Simulation summary

C diffusion along the coincidence interface of Ru(0001) with two sheets of graphene, matched at 13:16 surface cells, rotated by 13.9°, graphene strained by -1% and -1% by RPBE+D4 (remark: the same calculation in r2SCAN missed its lab check; an idealized interface; its electronic state is unsure; its dispersion energy is unsure) => diffusion barrier of interstitial C along [2-1-10] 1.05 eV, diffusion barrier of interstitial C along [01-10] 1.05 eV
C diffusion along the Σ9 (221)[1-10] symmetric tilt grain boundary in fcc Ir by DFT-r2SCAN (remark: this method missed its lab check) => diffusion barrier of interstitial C along [1-10] 0.63 eV, diffusion barrier of interstitial C along [11-4] 2.29 eV